PBE+D4 gives the (100) surface of AgKSb₂S₄ (C2) (film thickness 17.1 Å) (remark: doubtful: it includes the strain energy of another functional's geometry) a surface energy of 0.17 J/m².